DFT results

According to HSE06, the zirconium-vacancy pair (Zr_Hf–Va_O) in m-HfO2 (O site, CN = 3 (Hf), d_avg = 2.08 Å, M = 1 μB (q = +1), 0 μB (q = 0), metastable at q = 0) (remark: the host also self-traps holes; such values missed their lab check) has a PL band width W(0 K) for hole capture by the 0 state of 0.49 eV.